Computed values

Er2Os3Ga10 (space group P4/mbm)
functional: r²SCAN
remark: metallic, and in good metals electrons carry most of the heat
Pugh's ratio B/G: 1.64
longitudinal sound velocity v_L: 4.90 km s⁻¹
v_t: 2.84 km s⁻¹
average sound velocity: 3.15 km s⁻¹
θ_Debye: 369 K
amorphous limit of the lattice thermal conductivity: 0.91 W/mK

Ra2(NO3)(OH)3 (space group P-62m)
functional: r²SCAN
energy above the hull (EAH): 0.0 meV per atom
cohesive energy E_c: 4.25 eV/atom
ρ: 5.43 g/cm3
formation enthalpy with spin-orbit coupling: -1.604 eV/atom